Crystal  System  Method  Remark  Arrhenius activation energy of the reaction from the adsorbed state at 250 °C [eV]  log10 of the first-order rate constant for reaction of the adsorbed species, in s⁻¹, at 250 °C  log10 of the rate constant of the reverse reaction in s⁻¹ at 250 °C  Decadic logarithm of the reaction probability per incident molecule at 250 °C
a-SiO₂ with a surface OH coverage of 4.1 per nm²  reaction O-H* + Ru(EtCp)2 → O-Ru(EtCp)* + EtCpH (Ru(EtCp)2 = bis(ethylcyclopentadienyl)ruthenium) at a full inhibitor layer of CF3COOH (bound by CF3COOH + OH* → C2O2F3* + H2O; 3.4 per nm²), less one molecule per cell,, 1.45 nm² surface unit cell, gas-phase pressure of 10 Pa  transition-state theory on rev-vdW-DF2//r2SCAN+rVV10  not checked against measurements; an unconfirmed saddle; one patch of a glass that a learned potential made; the slab has a lower form; with estimated vibrations  2.58  -13.8  6.7  -26.1